First-principles data

With HSE06-D3//r²SCAN+rVV10, we obtain for CF2 on clean Si(100)-p(2×2) with buckled dimers (coverage 0.85 per nm², intact) (remark: the same calculation in r2SCAN+rVV10 missed its lab check) an energy of adsorption, negative when adsorption is favorable of -2.42 eV.
With rev-vdW-DF2//r²SCAN+rVV10, we obtain for the reaction 1/2 S2(g) → S(surface) on clean Cu(110) surface after uptake of 11.2 S atoms/nm² (0.72 nm² cell) (remark: r2SCAN+rVV10 missed its lab check; a rebuilt layer, which a real surface needn't reach) a mean ΔE_rxn from zero up to this coverage of -1.75 eV and an avg. reaction energy, initial coverage 8.4 nm⁻², final coverage as stated of -0.91 eV.
Calculations on SiMe3(NHSiMe3) adsorbed on Ru(0001), with a quarter layer of O in hcp hollows (2×2) (coverage 0.99 per nm², intact) with vdW-DF2 (remark: not checked against measurements) yield an energy of adsorption, negative when adsorption is favorable of -0.84 eV.
With DFT-r2SCAN, we obtain for interstitial O2 in a-InGaZnO with In:Ga:Zn = 1:2:1 (at a site beside a void where it rests at charge 0 as a triplet O2 molecule, with O bonded to no metal, and O bonded to Zn at 2.32 Å, Fermi level at the conduction band minimum, against O2 gas) (remark: a learned potential made the glass; not checked against measurements, and a related check on crystals missed; without dispersion; one site in one model) an E_form, charge state 0 of 1.16 eV, an E_form, charge state -1 of 0.47 eV and an E_form, charge state -2 of 0.08 eV.
Calculations on [TiCl(OH)(H2O)4]2+ in water (octahedral, singlet) with ωB97M-V/SMD//B3LYP-D4 with no outer waters yield a WBI of the Ti-Cl bond of 0.96, a Ti–OH Wiberg bond index of 1.40, a minimum titanium–water Wiberg bond index of 0.34 and a highest WBI among the Ti–H2O bonds of 0.47.
With r²SCAN+rVV10, we obtain for acetic acid adsorbed on hydroxylated monoclinic HfO2(-111), with 2.3 terminal OH and 2.3 bridging OH per nm² (coverage 0.76 per nm², intact) (remark: at best metastable, as a reacted form is lower in r2SCAN+rVV10) a Bader charge on the adsorbate (net, positive for electron loss) of -0.02 e and a vacuum level shift ΔE_vac due to adsorption of -0.31 eV.
Calculations on interstitial Ti in Al2Ti (space group Cmmm) (with the a axis shorter than b) with DFT-r2SCAN (remark: not checked against measurements; a lower path may exist; uses lower magnetic states in which it wasn't relaxed) yield a migration volume ΔV_m along [010] of 0.9 Å3, an attempt frequency for hops along the b axis (Vineyard theory) of 150 THz and a modulus of the imaginary phonon frequency at the saddle-point configuration, jump along [010] of 2.2 THz.
Calculations on the initial uptake of methylsilane with no inhibitor on bare Si(100), with buckled dimers (p(2×2)) versus amorphous Al2O3 with 7.2 OH per nm² (precursor at 10 Pa) with transition-state theory on optB88-vdW//r²SCAN+rVV10 (no better than guessing on published processes) (remark: r2SCAN+rVV10 missed its lab check on sticking probabilities; first steps on ideal surfaces, not a film's selectivity; one patch of a glass that a learned potential made; the slab has a lower form; this approach missed its lab check on selectivity; uptake on Al2O3 may be too high; uptake on bare Si may be too low) yield a log10 uptake rate ratio (bare Si to Al2O3) at 400 °C of 4.9 and a log10 uptake rate ratio (bare Si to Al2O3) at 500 °C of 4.4.
Calculations on ZnO (P63mc) with Hf on 2.78% of the Zn sites (1.2×10²¹ cm⁻³) (periodic array of neutral dopants, at the undoped r2SCAN lattice, no spin-orbit coupling) with LAK on r²SCAN geometries (remark: not checked against measurements) yield a Fermi level relative to the conduction band minimum in the rigid-band model of the undoped host with the same number of electrons of 1.645 eV and a Fermi-level density of states N(E_F) for the same number of electrons in rigid host bands of 3.1e+21 per eV per cm³.
With ωB97M-V/SMD//B3LYP-D4, we obtain for the aqueous Si(OSiH3)(OH)2-OH + HF + H3O⁺ reaction (Si–O cleavage, SiO2 cluster model) (3 further explicit waters, etchant at 1 mol/L, its parts already together, associative path) (remark: this method missed its lab check) a maximum Gibbs energy rise from the reactants or any minimum to a later transition state at 25 °C of 63.8 kJ mol⁻¹ and a base-10 logarithm of the per-bond Eyring rate in s⁻¹ at 25 °C and a pre-associated etchant concentration of 1 mol L⁻¹ of 1.6.
Calculations on an O atom (bonded to 2 Ga and 1 Zn; to 1 In and 2 Ga without the defect; 2.89 Å from the defect) at interstitial H (charge -1; as a hydroxyl; nearest metals Zn at 2.5 Å, In at 2.5 Å, In at 2.6 Å, Zn at 2.6 Å and In at 3.6 Å) in low-density a-InGaZnO4 model with ρ = 5.24 g·cm⁻³ with LAK on r²SCAN geometries (remark: such values missed their lab check; a learned potential made the glass; metals trap two of the electrons, and in HSE06 such forms are almost never as stable as charge +1; includes a lasting rearrangement of the glass) yield a C_Q(¹⁷O) of 4.96 MHz.
Calculations on the aqueous cleavage of the Sn-O bond of Sn(OH)3-OIn(OH)2(H2O) (a cluster model of an oxide of In, Ga, Zn or Sn, such as IGZO or ITO) by acid hydrolysis with H3O⁺ (3 further explicit waters, etchant at 1 mol/L) with PBE0-D3(BJ)/SMD//B3LYP-D4 (remark: this method missed its lab check; includes the metal's uptake of water; the metal may hold too few waters; forms with a further bridge, which can be much lower, were left out) yield a Gibbs free energy of the reactant complex relative to the separated reactants at 25 °C of -96.3 kJ mol⁻¹ and a ΔG_PC relative to isolated reactants (T = 25 °C) of -69.9 kJ mol⁻¹.
With PBE0-D3(BJ), we obtain for the gas-phase reaction Ag(hfac)(SMe2) → Ag(hfac) + Me2S (hfac: hexafluoroacetylacetonato) (remark: not checked against measurements) a bond dissociation enthalpy (BDE) at 298 K of 121.8 kJ mol⁻¹ and a reaction entropy at 298 K and 1 bar of 158 J/(mol K).
With r²SCAN+rVV10, we obtain for rutile TiO2 ((110) film strained 25% of the way to the lattice of WO2, space group Imma) (remark: not checked against measurements) an average Ti bond length of 1.949 angstrom, a minimum bond length around Ti of 1.881 angstrom, an effective coordination number of Ti of 5.9, a maximum deviation of titanium from its ideal crystallographic position of 0.11 angstrom and a maximum deviation of oxygen from its ideal crystallographic position of 0.01 angstrom.
With DFT (LDA), we obtain for perovskite SrTiO3 with 1 Sr vacancy and 1 O vacancy in 8 formula units (lowest arrangement found, stress-free, space group Amm2, pseudocubic axes a ≤ b ≤ c) (remark: the same calculation in r2SCAN+rVV10 missed its lab check; functionals disagree on whether it's polar; the cell is polar, so this may be a frozen ferroelectric's response; omits the quantum motion that keeps real SrTiO3 non-polar) a frequency of the soft mode polarized along a of 138 1/cm, a soft-mode wavenumber along b of 138 1/cm, an ω_soft (E ∥ c) of 71 1/cm, a fractional soft-mode contribution to ε_ion along a of 0.12, a relative weight of the soft mode in the phonon part of the permittivity (E ∥ b) of 0.12 and a proportion of the ionic dielectric response along c arising from the soft phonon of 0.92.
With r²SCAN on r²SCAN+rVV10 geometries, we obtain for an I atom (in HfI3; bonded to Hf; one of 3 alike) of reacted HfI4 (split into HfI3 (on O) and I (on Si)) on amorphous SiO2 with 4.1 Si-CH3 per nm² (coverage 0.69 per nm²) (remark: one small patch, and a learned potential made the glass; other products may be lower) a Bader charge on I in the ground state of -0.48 e, a Bader charge on I in the core-hole state, including the charge of the hole of 0.17 e, an increase in the adsorbate's Bader electron population with the core hole (an overestimate of the charge transfer) of 0.12 and a range (max − min) of I 3d5/2 shifts over like atoms in the initial-state approximation of 0.14 eV.
Calculations on the gas-phase reaction Pb(OiPr)2 → Pb(OH)(OiPr) + propene with ωB97M(2)//PBE0-D3(BJ) (remark: not checked against measurements) yield a single-step barrier height in enthalpy at 298 K of 254.5 kJ mol⁻¹.
With rev-vdW-DF2, we obtain for the (011) face of TiSi2 (titanium disilicide) (space group Fddd, #70) (outer planes as cut: Si2/Ti2/Si2/Si2 at depths of 0.0/1.0/1.9/3.0 Å, axes: 4.8 × 8.3 × 8.5 Å) (remark: not checked against measurements) a work function φ of 5.03 eV. Experimentally, TiSi2 (Fddd) has a work function of 4.1 eV.
With HSE06 on r²SCAN geometries, we obtain for an extra Al atom in amorphous silicon oxycarbide with 9% C and no H (charge +3, Fermi level at mid-gap, mean over cells' lowest sites) (remark: not checked against measurements; the glass is a bond-switching model) a solution energy referenced to the isolated Al atom of -0.72 eV.
With PBEsol on r²SCAN+rVV10 geometries, we obtain for an unsupported 6-cation-layer ZrO2 (010) slab cleaved from the monoclinic P21/c phase (with 2 × (O replaced by NH) on each face per 27 Å² cell) (remark: not checked against measurements; sensitive to the arrangement of H) an absolute value of the vacuum-level discontinuity across the film of 0.00 eV.
With r²SCAN+rVV10//rev-vdW-DF2, we obtain for the reaction CH3CNCH3* → CH3NCCH2* + H* on Al/Ni-terminated NiAl(110) (remark: not checked against measurements) a surface reaction energy ΔE, each adsorbate in its own cell of 0.16 eV.
With TASK on r²SCAN geometries, we obtain for 3C-SiC (F-43m) with Bi on 3.12% of the C sites (1.5×10²¹ cm⁻³) (periodic array of neutral dopants, at the undoped r2SCAN lattice, no spin-orbit coupling) (remark: the same calculation in HSE06 missed its lab check; the mass is rough, as the band is strongly mixed) an optical effective mass of electrons m*_opt of 0.336 m_e and an unscreened plasma frequency of 2.49 eV.
Calculations on Fe_Ga in beta-gallium(III) oxide (octahedral Ga site, charge +2, 3 unpaired electrons, no free-carrier scattering, 1e20 defects/cm³, averaged over directions) with HSE06 (partly with r²SCAN force constants) + T-matrix and Boltzmann transport (remark: the same calculation in r2SCAN missed its lab check on dopants that give free carriers; the defect's scattering is probably a little low; leaves out scattering by the defect's spin or reorientation; the change in the bonds probably reaches beyond the atoms calculated; probably a little high, from the phonon mesh) yield a loss of lattice thermal conductivity (LTC) at 300 K of 11 % and an extra thermal resistivity at T = 300 K of 7.7 m K/kW.
With r²SCAN+rVV10 on rescaled r²SCAN geometries, we obtain for H at a vacancy trap site in Nb (niobium metal) (space group Im-3m, #229) (H next to 5 Nb) an interstitial H–vacancy binding energy without zero-point correction (positive = attractive) of 0.34 eV and a H–vacancy binding energy (relative to interstitial H, positive for attraction, with r2SCAN ZPE correction) of 0.42 eV.